DFT results

According to r2SCAN, a Zn atom (bonded to 4 O; 2.89 Å from the defect) at interstitial H (charge -1; as H on metal; nearest metals Zn at 1.6 Å, Zn at 2.0 Å, Zn at 2.7 Å, Zn at 2.9 Å and Zn at 3.0 Å) in amorphous gallium-zinc oxide (1:2 Ga:Zn) (remark: not checked against measurements; a learned potential made the glass; usually not the lowest form at this charge; includes a lasting rearrangement of the glass; without the cell's charged background, about 0.2 eV higher per unit of positive charge; with the core hole its sign may differ) has a Zn 1s binding energy shift without final-state effects, relative to the Zn average in the defect-free film of 0.38 eV and an initial-state ΔBE(Zn 1s) vs. the same atom without the defect of 0.09 eV. According to r2SCAN, a Zn atom (bonded to 4 O; to 5 O without the defect; 2.57 Å from the defect) at an O vacancy holding two H (charge 0; as two H on metals; the missing O was bonded to 1 In, 1 Ga and 2 Zn; nearest metals Ga at 1.8 Å, Zn at 2.1 Å, In at 2.4 Å, Zn at 2.6 Å and Ga at 3.3 Å) in amorphous indium gallium zinc oxide with an atomic ratio of In:Ga:Zn = 1:1:4 (remark: not checked against measurements; a learned potential made the glass; with the core hole its sign may differ) has a Zn 1s binding energy shift without final-state effects, relative to the Zn average in the defect-free film of 0.29 eV and an initial-state ΔBE(Zn 1s) vs. the same atom without the defect of 0.13 eV. At the r2SCAN level, a Zn atom (bonded to 4 O and 1 H; to 4 O without the defect; 1.77 Å from the defect) at an O vacancy holding one H (charge -1; as H on metal; the missing O was bonded to 1 Ga and 3 Zn; nearest metals Ga at 1.7 Å, Zn at 1.8 Å, Zn at 2.3 Å, Zn at 2.6 Å and Zn at 3.1 Å) in amorphous gallium-zinc oxide (1:5 Ga:Zn) (remark: not checked against measurements; a learned potential made the glass; it may ionize in a larger cell; metals trap two of the electrons, and in HSE06 such forms are almost never as stable as charge +1; without the cell's charged background, about 0.2 eV higher per unit of positive charge; with the core hole its sign may differ) shows a Zn 1s binding energy shift without final-state effects, relative to the Zn average in the defect-free film of 0.10 eV and an initial-state ΔBE(Zn 1s) vs. the same atom without the defect of 0.33 eV. At the r2SCAN level, a Zn atom (neighbours O at 1.95, 1.95 and 2.01 Å; H at 1.60 Å; nearest metal Zn at 2.67 Å; 1.6 Å from the defect) at an O vacancy holding one H (charge -1; as H on metal; the missing O was bonded to 4 Zn; nearest metals Zn at 1.7 Å, Zn at 1.7 Å, Zn at 1.9 Å, Zn at 2.3 Å and Zn at 3.2 Å) in amorphous indium-zinc oxide (1:2 In:Zn) (remark: not checked against measurements; a learned potential made the glass; it may ionize in a larger cell; metals trap two of the electrons, and in HSE06 such forms are almost never as stable as charge +1; without the cell's charged background, about 0.2 eV higher per unit of positive charge; with the core hole its sign may differ) shows a Zn 1s binding energy shift without final-state effects, relative to the Zn average in the defect-free film of 0.75 eV and an initial-state ΔBE(Zn 1s) vs. the same atom without the defect of 0.41 eV. At the r2SCAN level, a Zn atom (bonded to 4 O; 3.53 Å from the defect) at an O vacancy holding one H (charge -1; as H on metal; the missing O was bonded to 2 Ga and 1 Zn; nearest metals Zn at 1.7 Å, Ga at 1.9 Å, Zn at 2.5 Å, Zn at 3.0 Å and Ga at 3.1 Å) in amorphous gallium-zinc oxide (1:1 Ga:Zn) (remark: not checked against measurements; a learned potential made the glass; metals trap two of the electrons; includes a lasting rearrangement of the glass; without the cell's charged background, about 0.2 eV higher per unit of positive charge; with the core hole its sign may differ) shows a Zn 1s binding energy shift without final-state effects, relative to the Zn average in the defect-free film of 0.17 eV and an initial-state ΔBE(Zn 1s) vs. the same atom without the defect of 0.20 eV.